Calculated properties

GGA-PBE predicts that γ-molybdenum monocarbide (P-6m2) has a unit-cell edge length a of 2.915 Å, a lattice parameter c of 2.826 Å, a density of 8.620 g/cm³, a mean nearest-neighbour (NN) spacing of 2.198 Å and a shortest interatomic distance of 2.198 Å. As measured, it has a = 2.91 Å (γ, hP2) and a density of 8.65 g/cm³ (γ, hexagonal).

GGA-PBE gives the ordered Sc0.75Ga0.25N (1 0 0) surface (I4/mmm) (d_slab = 11.2 Å) a CBM depth below vacuum of 2.95 eV.

GGA-PBE gives neutral Ni on the Hf site in SrHfNi2Sb2 (strontium hafnium nickel antimonide) (R3m) (24-atom simulation cell) (remark: doubtful) a DOS within ~0.4 eV of E_F of 0.458 states/eV per atom.

GGA-PBEsol gives ordered AlSb0.25P0.75 (P-43m) an average volume per atom of 22.4 Å3/atom.

GGA-PBE predicts that the intermetallic CoAg (11-20) surface (R-3m) (d_slab = 5.4 Å) has a magnetization M of 0.89 Bohr magnetons per atom.

GGA-PBEsol gives B2 CoFe (Pm-3m) a magnetization M of 2.26 Bohr magnetons per atom. In experiments on it, the saturation moment per atom is 2.35 μB (CuZn type, 0 K, ordered state).

PET-OMat-S (machine-learned potential) predicts that In2Ga2PAs3 (Pmm2) has an average volume per atom of 25.8 Å3/atom.

PET-OMat-S (machine-learned potential) gives ordered Li2S0.5Se0.5 (R-3m) an elastic modulus C44 of 27.19 GPa, an isotropic Poisson ratio (VRH) of 0.208, an isotropic aggregate V_P of 5.686 km s⁻¹, a transverse wave speed c_T in a polycrystalline solid of 3.451 km s⁻¹ and a Debye temperature from elastic constants of 444.4 K.

TPSS predicts that Pd4Ni2Sn2Ge (palladium nickel tin germanide) (Pm) has a DOS within ~0.4 eV of E_F of 0.362 states/eV per atom.

PBE+D3 predicts that a sheet of Sb2SSeTe (R3m) (2 layers) has a cleavage energy E_cl of 0.52 J/m².

DFT-LDA gives a (1 1 0)-oriented surface of molybdenum mononitride (MoN) (I4/mmm) (d_slab = 6.0 Å) a vacuum work function of 3.91 eV. When MoN (phase not stated) is measured, the work function is 5.33 eV (capacitor top electrode material).

DFT-LDA gives Sr2HfZrS5O (Cm) a density of 4.989 g/cm³, a mean nearest-neighbour (NN) spacing of 2.410 Å, a unit-cell edge length a of 8.716 Å, a b lattice parameter of 9.930 Å, a lattice parameter c of 6.465 Å and a lattice parameter β (conventional cell) of 132.4 °.

GGA-PBE predicts that ordered MoSe1.5Te0.5 (Cm) (remark: doubtful) has a CBM effective mass of 0.51 m_e.

HSE06@PBE predicts that an isolated sheet of 1T-tin diselenide (P-3m1) (2 ML) has a theoretical E_g of 1.25 eV. Experimentally, SnSe2 (P-3m1) has a band gap of 1.0 eV (n-type).

GGA-PBEsol gives ordered ZnSe0.5Te0.5 (P3m1) an E_form of -0.50 eV per atom.

GGA-PBEsol gives the (110) surface of Cr3Te4 (C2/m) (7.5 Å film) a DOS within ~0.2 eV of E_F of 0.378 states/eV per atom, a degree of spin polarisation around E_F of 99.69 % and a largest atomic spin magnetic moment of 3.229 μB.